Computed values

rhombohedral Al2As4Ga3P in #160 (-0.8% uniaxial strain along [11-20]) was studied in PBEsol (remark: without LO-TO splitting), where its maximum zone-center phonon frequency (no LO-TO splitting) equals 378 cm^-1.

Within PBEsol, Ga3BP3Sb in Amm2 (remark: without LO-TO splitting) is found to have a maximum zone-center phonon frequency (no LO-TO splitting) of 619 cm^-1.